Relaxed structures from a DFT study of an O vacancy near the interface of HfO2 on GaN(0001)

They can include metastable forms and reference structures, such as a clean host or a free molecule. Learned potentials proposed many of the starting structures, and made any amorphous part.

A periodic cell (Ga150H8Hf72N150O145, charge +2), relaxed in HSE06:
525
Lattice="11.037 11.47 0 -11.92 11.47 0 0.3635 -0.1144 23.3649" pbc="T T T"
N -2.553 2.569 0.067
N 2.563 3.924 0.122
N 4.973 6.275 0.092
N -6.59 6.355 0.103
N 1.707 6.921 0.102
N -1.256 7.854 0.093
N -10.49 10.222 0.125
N 0.909 10.222 0.144
N -5.211 11.855 0.094
N 6.307 11.902 0.136
N -2.957 14.044 0.112
N -6.127 14.788 0.077
N 5.347 14.797 0.092
N 2.136 15.429 0.094
N 1.384 18.475 0.125
N -1.685 19.309 0.112
N 0.55 1.546 0.203
N -0.535 4.68 0.158
N -4.498 8.614 0.206
N 6.923 8.618 0.2
N -7.321 9.317 0.222
N 0.117 13.013 0.243
N -0.94 16.16 0.168
N -3.483 5.618 0.28
N -2.198 10.899 0.345
N 9.313 10.895 0.348
N 3.215 12.439 0.348
N -3.909 17.087 0.284
N -8.259 12.411 0.377
Ga 3.479 7.413 0.581
Ga 0.513 8.374 0.715
Ga -2.687 9.046 0.735
Ga -7.541 15.954 0.715
Ga 3.938 16.018 0.713
Ga 0.116 19.873 0.707
Ga -3.059 20.515 0.743
Ga -0.754 2.872 0.825
Ga 1.226 5.186 0.791
Ga -1.66 6.093 0.825
Ga -8.686 10.563 0.778
Ga -3.463 12.296 0.806
Ga 8.092 12.328 0.836
Ga -4.367 15.223 0.786
Ga 7.102 15.249 0.792
Ga 0.823 16.715 0.787
Ga -2.084 17.539 0.842
Ga -4.862 6.845 0.941
Ga -5.649 10.047 0.856
Ga 6.153 10.184 0.887
Ga -6.534 13.05 0.884
Ga 4.94 13.084 0.892
Ga -9.685 13.625 0.904
Ga 1.771 13.717 0.905
Ga -1.193 14.361 0.861
Ga 3.107 19.047 0.882
Ga 2.438 10.853 0.952
Ga -0.438 11.364 1.026
Ga -5.3 18.261 0.979
Ga -0.773 22.817 1.005
N 3.578 7.652 2.583
N 4.434 4.556 2.705
N 1.353 5.293 2.749
N 0.498 8.379 2.705
N -2.608 9.117 2.734
N 5.804 9.975 2.74
N 3.999 16.027 2.714
N 0.061 19.844 2.707
N -3.06 20.589 2.721
N -0.811 2.982 2.789
N -3.905 3.797 2.76
N -1.707 6.084 2.777
N -4.822 6.839 2.847
N -5.661 9.959 2.806
N -8.756 10.646 2.767
N 2.699 10.676 2.8
N -3.464 12.219 2.768
N 8.021 12.217 2.78
N -6.55 12.995 2.812
N 4.921 13 2.814
N -9.662 13.703 2.834
N 1.819 13.718 2.837
N -1.247 14.458 2.815
N -4.352 15.27 2.757
N 0.912 16.771 2.755
N -2.149 17.554 2.788
N 3.128 19.07 2.811
N -0.398 11.398 2.915
N -5.259 18.315 2.856
N -0.826 22.86 2.896
Ga 1.807 7.093 3.326
Ga -2.579 2.532 3.434
Ga 2.687 4.035 3.397
Ga -0.399 4.787 3.412
Ga -3.465 5.577 3.433
Ga 4.856 6.336 3.36
Ga -1.272 7.872 3.392
Ga -4.36 8.646 3.42
Ga 7.123 8.639 3.423
Ga -7.429 9.397 3.409
Ga 4.037 9.384 3.354
Ga -2.199 10.893 3.438
Ga 9.309 10.896 3.433
Ga -5.221 11.726 3.441
Ga -8.319 12.428 3.414
Ga -3.028 13.99 3.425
Ga -6.131 14.791 3.398
Ga 5.353 14.805 3.404
Ga 2.252 15.528 3.413
Ga -0.834 16.259 3.422
Ga -3.901 17.033 3.44
Ga 4.44 17.791 3.43
Ga 1.351 18.558 3.4
Ga -1.698 19.344 3.389
Ga 0.538 21.588 3.435
Ga 0.498 1.729 3.47
Ga 0.923 10.106 3.471
Ga 6.257 11.754 3.45
Ga 3.166 12.482 3.458
Ga 0.053 13.204 3.486
N 4.889 6.358 5.315
N 1.825 7.11 5.304
N 4.04 9.395 5.306
N -6.121 14.776 5.347
N 0.493 1.753 5.404
N 2.702 4.055 5.351
N -0.389 4.811 5.37
N -3.469 5.584 5.382
N -1.263 7.876 5.356
N -4.35 8.637 5.373
N 7.119 8.647 5.357
N -7.436 9.393 5.364
N 0.949 10.149 5.397
N -2.161 10.916 5.383
N 9.319 10.916 5.373
N -5.224 11.701 5.378
N 6.253 11.699 5.372
N -8.323 12.45 5.36
N 3.159 12.455 5.379
N 0.057 13.221 5.418
N -3.025 13.989 5.382
N 8.454 13.991 5.386
N 5.361 14.771 5.354
N 2.263 15.525 5.369
N -0.831 16.28 5.38
N -3.915 17.056 5.38
N 4.465 17.812 5.375
N 1.366 18.572 5.361
N -1.711 19.349 5.351
N 0.509 21.618 5.383
Ga 2.274 2.262 5.983
Ga -0.817 3.037 6.038
Ga 4.467 4.573 5.972
Ga 1.38 5.331 5.985
Ga -1.701 6.096 6.014
Ga -4.805 6.862 6.011
Ga 6.66 6.859 5.985
Ga 3.575 7.621 5.982
Ga 0.497 8.36 6.012
Ga -2.591 9.136 6.03
Ga 8.887 9.141 6.024
Ga -5.675 9.911 6.004
Ga 5.795 9.912 5.997
Ga -8.758 10.666 6
Ga 2.721 10.665 5.999
Ga -0.394 11.429 6.015
Ga 11.095 11.429 6
Ga -3.466 12.2 6.023
Ga 8.021 12.202 6.023
Ga -6.555 12.976 5.971
Ga 4.931 12.982 5.99
Ga 1.829 13.737 6.006
Ga -1.265 14.506 6.038
Ga -4.353 15.266 5.998
Ga 7.129 15.272 6.008
Ga 4.033 16.035 6.003
Ga 0.933 16.796 6.013
Ga -2.145 17.568 6.01
Ga 3.136 19.088 6.001
Ga 0.049 19.843 6.019
N 2.279 2.275 7.926
N 4.484 4.577 7.916
N 6.667 6.872 7.942
N 3.578 7.629 7.938
N 5.795 9.911 7.938
N -8.763 10.68 7.944
N 2.721 10.678 7.94
N 11.094 11.455 7.946
N -6.54 12.966 7.906
N 4.943 12.965 7.92
N 1.843 13.735 7.943
N -4.339 15.267 7.944
N 4.05 16.035 7.944
N -0.807 3.05 8.003
N 1.383 5.342 7.954
N -1.702 6.103 7.974
N -4.805 6.871 7.969
N 0.493 8.381 7.966
N -2.586 9.151 7.982
N 8.887 9.154 7.971
N -5.678 9.909 7.95
N -0.381 11.449 7.959
N -3.455 12.191 7.971
N 8.024 12.195 7.969
N -1.25 14.514 8.005
N 7.139 15.27 7.956
N 0.938 16.801 7.975
N -2.147 17.572 7.967
N 3.135 19.092 7.961
N 0.042 19.854 7.973
Ga 2.724 4.056 8.541
Ga -8.303 12.476 8.539
Ga -6.121 14.746 8.525
Ga 0.533 1.753 8.591
Ga -0.377 4.851 8.631
Ga -3.475 5.598 8.586
Ga 4.902 6.356 8.584
Ga 1.822 7.121 8.604
Ga -1.276 7.883 8.643
Ga -4.354 8.66 8.632
Ga 7.121 8.655 8.616
Ga -7.439 9.409 8.589
Ga 4.039 9.407 8.592
Ga 0.946 10.179 8.569
Ga -2.126 10.924 8.638
Ga 9.356 10.926 8.632
Ga -5.236 11.687 8.58
Ga 6.249 11.686 8.586
Ga 3.184 12.469 8.559
Ga 0.09 13.219 8.599
Ga -3.03 13.974 8.578
Ga 8.454 13.981 8.584
Ga 5.367 14.74 8.557
Ga 2.286 15.52 8.552
Ga -0.829 16.317 8.633
Ga -3.923 17.066 8.569
Ga 4.463 17.824 8.597
Ga 1.374 18.591 8.603
Ga -1.728 19.351 8.637
Ga 0.498 21.657 8.561
N -6.11 14.727 10.45
N 2.757 4.054 10.482
N -3.494 5.598 10.535
N 4.88 6.359 10.549
N -7.455 9.422 10.542
N 4.027 9.42 10.541
N 0.947 10.204 10.505
N -5.224 11.677 10.523
N 6.265 11.674 10.526
N -8.278 12.494 10.464
N 3.218 12.484 10.489
N -3.026 13.957 10.544
N 5.379 14.716 10.487
N 2.321 15.515 10.484
N -3.941 17.061 10.516
N 0.493 21.682 10.493
N 0.567 1.776 10.559
N -0.363 4.867 10.638
N 1.805 7.129 10.582
N -1.278 7.892 10.6
N -4.362 8.68 10.583
N 7.117 8.671 10.564
N -2.096 10.937 10.597
N 9.387 10.938 10.589
N 0.129 13.24 10.567
N 8.459 13.969 10.551
N -0.818 16.331 10.638
N 4.438 17.826 10.563
N 1.351 18.595 10.584
N -1.734 19.357 10.59
Ga -4.373 15.259 11.027
Ga 2.365 2.283 11.128
Ga -0.795 3.041 11.068
Ga 4.524 4.531 11.109
Ga 1.469 5.301 11.148
Ga -4.81 6.899 11.143
Ga 6.67 6.891 11.133
Ga 0.48 8.456 11.134
Ga -8.772 10.731 11.076
Ga 2.714 10.723 11.106
Ga -3.477 12.141 11.143
Ga 8.016 12.15 11.141
Ga 1.931 13.746 11.128
Ga -1.245 14.503 11.06
Ga 7.115 15.267 11.057
Ga 4.083 15.999 11.12
Ga 1.019 16.757 11.124
Ga 0.022 19.933 11.101
Ga 3.57 7.66 11.186
Ga -5.71 9.943 11.246
Ga 5.777 9.933 11.23
Ga -0.338 11.456 11.247
Ga 11.14 11.469 11.249
Ga 4.972 12.949 11.211
Ga -6.523 12.966 11.166
Ga 3.119 19.131 11.176
Ga -1.759 6.13 11.278
Ga -2.597 9.163 11.334
Ga 8.877 9.165 11.323
Ga -2.219 17.597 11.28
O -0.861 2.829 12.922
H -2.624 9.249 12.89
H 8.835 9.26 12.879
O 2.531 11.042 12.892
O -8.989 11.07 12.854
O -1.319 14.274 12.909
O -4.414 15.148 12.893
O 7.088 15.195 12.933
O -7.135 15.685 12.933
O 4.344 15.679 12.948
O 1.596 16.765 12.939
O 2.485 2.442 13.029
O 2.042 5.322 12.973
O -5.073 6.899 12.987
O 6.421 6.879 12.976
O 0.666 8.65 13.008
O 7.91 12.117 13.047
O -6.542 12.737 12.972
O 5.007 12.666 13.028
O 2.058 13.898 13.019
O 0.181 20.136 12.971
O 0.331 0.145 13.121
O -2.151 6.248 13.06
O 3.416 7.88 13.074
O -5.85 9.93 13.104
O 5.653 9.91 13.084
O -0.096 11.577 13.116
O -3.605 12.084 13.059
O -2.652 17.731 13.052
O 2.937 19.351 13.061
Hf -3.11 13.948 13.864
Hf 8.383 13.968 13.888
Hf 1.08 18.554 13.869
Hf 0.703 1.99 14.007
Hf 1.586 7.107 13.953
Hf 0.262 13.426 13.969
Hf -5.077 5.108 14.086
Hf -5.482 16.549 14.076
Hf 5.166 8.035 14.168
Hf -6.354 8.053 14.16
Hf -8.012 12.319 14.172
Hf 3.5 12.278 14.231
Hf 3.345 4.385 14.333
Hf 1.22 10.244 14.345
Hf -10.279 10.251 14.302
Hf 2.869 15.825 14.32
Hf 6.797 11.159 14.507
O 4.712 6.014 14.598
Hf -4.631 11.112 14.562
O 4.238 17.511 14.6
O -0.491 17.501 14.679
O 0.003 6.07 14.756
Hf -2.025 6.182 14.984
O -4.692 9.034 14.963
O 6.764 9.109 15.004
O -2.955 15.583 15.015
Hf -2.508 17.697 14.987
O -2.414 4.118 15.065
O -10.041 12.319 15.149
O 1.448 12.311 15.143
O -8.427 10.476 15.154
O 3.061 10.473 15.223
O 1.02 14.916 15.194
O 1.486 3.471 15.269
O -1.474 13.33 15.35
O -1.029 1.874 15.385
O -4.214 13.178 15.439
O 7.233 13.207 15.397
O 3.539 14.019 15.442
O 1.953 17.432 15.408
O 2.467 5.982 15.471
O -4.02 6.288 15.538
O 1.419 8.371 15.539
O -6.37 11.847 15.548
O -7.945 14.027 15.458
O -4.503 17.751 15.517
O 0.952 19.803 15.451
O 5.135 11.808 15.612
O -0.648 21.693 15.75
O -0.198 10.209 15.772
O -5.897 15.565 15.793
O 5.589 15.578 15.791
O -2.98 10.767 15.866
O 8.442 10.84 15.928
O 4.306 8.329 16.051
O -7.212 8.388 16.08
O -1.797 7.98 16.215
O -2.265 19.468 16.203
Hf 0.249 16.47 16.309
Hf 0.761 5.055 16.395
Hf -3.683 8.904 16.642
Hf 7.803 8.979 16.661
Hf -1.242 11.679 16.665
Hf 10.245 11.689 16.685
Hf -5.894 13.685 16.679
Hf 5.614 13.691 16.681
Hf -7.329 10.387 16.846
Hf -2.525 14.645 16.849
O -1.943 16.763 16.822
Hf -2.022 3.215 16.912
O -1.424 5.348 16.881
Hf 4.077 10.286 16.975
Hf 2.102 13.71 17.038
Hf 2.549 18.599 16.999
Hf 3.08 7.14 17.117
Hf -0.094 8.588 17.1
Hf -9.387 13.727 17.051
Hf -0.456 20.097 17.081
O -5.293 10.134 17.158
O 2.013 15.862 17.319
O 4.23 17.368 17.309
O 2.473 4.451 17.445
Hf -4.776 5.46 17.391
O 4.704 5.899 17.406
O 6.083 10.001 17.357
Hf -5.191 16.906 17.397
O 0.836 1.267 17.53
O 0.396 12.726 17.515
O -4.351 14.893 17.544
O 7.165 14.947 17.532
O 0.25 18.107 17.516
O 0.886 6.738 17.563
O -0.555 15.163 17.649
O -0.049 3.714 17.703
O -8.391 12.006 17.692
O 3.138 12.053 17.683
O 7.031 7.464 17.826
O 1.64 20.381 17.826
O -4.538 7.49 17.862
O 2.589 8.986 17.945
O -2.116 12.957 18.011
O 9.392 12.973 18.052
O -7.476 14.301 18.096
O 4.022 14.313 18.103
O -0.858 10.201 18.165
O -1.258 21.679 18.174
O -5.824 12.383 18.346
O 5.835 12.477 18.378
O -3.303 9.585 18.656
O 8.234 9.624 18.683
Hf 3.408 16.21 18.765
O -3.475 17.183 18.806
Hf 3.914 4.682 18.853
Hf -1.102 5.609 18.921
O -3.059 5.776 18.851
O -7.099 9.876 18.856
Hf -1.51 17.045 18.859
O -1.06 7.644 19.111
O 4.362 10.383 19.136
O 2.61 18.187 19.07
Hf 0.075 2.273 19.211
Hf -5.13 10.562 19.163
Hf -0.379 13.743 19.167
O -5.99 16.247 19.246
O 5.444 16.341 19.227
O -1.636 19.083 19.161
O 2.199 2.689 19.324
Hf 6.451 10.644 19.259
O 1.673 14.277 19.287
O 3.336 6.843 19.356
Hf -7.605 12.589 19.602
Hf 4.063 12.591 19.564
Hf -3.89 19.037 19.59
O -1.401 3.703 19.685
Hf -3.583 7.59 19.69
Hf -8.655 8.926 19.702
O -1.803 15.174 19.694
Hf -1.869 10.466 19.932
Hf 3.084 9.025 19.983
Hf 9.685 10.482 19.963
O -0.566 12.029 20.242
O -0.03 0.557 20.304
O 6.368 8.796 20.263
O -5.068 8.9 20.414
O -9.164 10.707 20.355
O -3.577 11.615 20.427
O 2.115 10.585 20.477
O 8.021 11.684 20.49
O 1.398 5.086 20.703
O -6.223 11.508 20.746
O -6.367 13.944 20.692
O 5.195 14.012 20.689
O 1.355 7.917 20.787
O 0.887 16.565 20.786
O 0.858 19.346 20.813
O 5.442 11.62 20.877
O 3.461 16.186 20.924
O 3.94 4.672 20.987
O -2.458 8.722 20.969
O -2.931 20.217 21.036
O -1.348 5.903 21.093
O -7.511 7.936 21.13
Hf 5.72 15.927 21.129
O -1.832 17.331 21.104
O -4.914 17.833 21.086
O -4.589 6.478 21.176
Hf -5.709 15.809 21.161
O 0.243 2.847 21.307
Hf 2.626 6.453 21.338
Hf -0.625 7.87 21.281
O -0.419 9.917 21.335
O 2.538 12.908 21.265
O -0.176 14.235 21.32
O -3.95 14.82 21.299
O 7.523 14.986 21.311
Hf -1.126 19.283 21.307
O -0.777 21.325 21.279
Hf 2.194 3.327 21.433
O -8.963 12.924 21.359
Hf 1.76 14.799 21.357
Hf 2.161 17.91 21.396
Hf -4.839 12.767 21.508
Hf -10.478 11.408 21.632
Hf 0.873 11.505 21.614
Hf 6.772 12.932 21.553
Hf -1.441 3.938 21.7
Hf -1.867 15.352 21.701
Hf 5.993 7.858 21.944
N 3.995 8.211 21.913
Hf -5.719 8.025 22.051
H -3.223 5.726 22.653
H -1.714 10.762 22.703
H 9.776 10.793 22.703
H -7.943 12.402 22.726
H 3.485 12.409 22.691
H -3.624 17.19 22.653
